Simulation summary

Calculations on the point defect Zn_Cu (site 1 of 3) in rhombohedral MgCu9Sn2 (R-3m) (11.1% Zn-doped) with r2SCAN yield a relative change in volume per atom of 2.031 %.
With r2SCAN, we obtain for the point defect Ni_Si in epsilon-iron monosilicide (P2_13) (1 of 16 replaced) (remark: doubtful: the cells may be in different spin or electronic states, so their differences needn't come from the stated change) a relative change in volume per atom of 3.487 %.